5-layer stack of WSe2 in AbA BcB CaC BcB CaC stacking, sites lettered from the bottom, anions in capitals; optB86b-vdW (remark: not checked against measurements); calculated band gap 1.08 eV
adsorbed P atom on Al3Sc(111) with mixed Al–Sc termination, 1.1 P atoms/nm², most stable site; rev-vdW-DF2; height of P above the clean surface's top atoms 0.78 Å; distance from P to the nearest Al 2.37 Å; Bader charge of P -1.85 e
aqueous equilibrium [MoO3(H2SiO4)]²⁻ + H4SiO4 + H2O ⇌ [MoO3(H3SiO4)2(H2O)]²⁻, ligand, in any protonation state: silicate; PBE0-D3(BJ)/SMD//B3LYP-D4 with no outer waters (remark: not checked against measurements, and ωB97M-V/SMD's mean absolute error on binding constants is 8.1 log units); log10 of the equilibrium constant at 25 °C -3.0
reactant complex of the gas-phase protolysis Si(CH3)3(N(CH3)2) + HCl → SiCl(CH3)3 + HN(CH3)2, singlet; r²SCAN-D4//ωB97X-D3(BJ) (remark: not checked against measurements); enthalpy at 298 K relative to the separated reactants -60.6 kJ/mol
the reaction SiH2F* → SiHF* + H* on Si/Ti-terminated C54-TiSi2(131) (axes a < b < c); harmonic transition-state theory on optB88-vdW//rev-vdW-DF2 (remark: the same calculation in rev-vdW-DF2 missed its lab check on barriers); log10 of the forward rate constant in s⁻¹ (200 °C) 8.0; log10 of the forward rate constant in s⁻¹ (300 °C) 9.0; log10 of the forward rate constant in s⁻¹ (400 °C) 9.6; log10 of the backward rate constant in s⁻¹ (300 °C, per site at unit coverages) 9.5
a free-standing (100) film of 5 cation layers cut from rock salt (Fm-3m) GaN, bare; r²SCAN+rVV10 (remark: not checked against measurements); surface stress along the cell's 2.98 Å edge (positive if tensile) 4.20 N/m; surface stress perpendicular to the cell's 2.98 Å edge (positive if tensile) 4.24 N/m; magnitude of the shear surface stress along the cell's 2.98 Å edge 0.01 N/m
α-cristobalite SiO2(101) with 4.9 Q³ silanols/nm², Cl atom (bonded to V; accepting an H bond from O; one of 3 alike) of intact adsorbed VOCl3, coverage 0.61 per nm²; r²SCAN ΔSCF on r²SCAN+rVV10 geometries (remark: its lab check passed, but had no case like this); core-level Cl 2p3/2 binding energy (from the vacuum level of the adsorbate-free surface, calibrated to one measured line) 204.95 eV
a-In–Ga–Zn–O with cation ratio In:Ga:Zn = 2:1:2, O atom (bonded to 2 In, 1 Ga and 1 Zn; 2.77 Å from the defect) at interstitial H (charge -1; as H on metal; nearest metals Zn at 1.7 Å, Zn at 1.7 Å, In at 2.7 Å, In at 3.2 Å and Zn at 3.4 Å); HSE06 on r²SCAN geometries (remark: such values missed their lab check; a learned potential made the glass; usually not the lowest form at this charge; the sign means little, as η is near 1); quadrupole coupling C_Q of ¹⁷O -1.69 MHz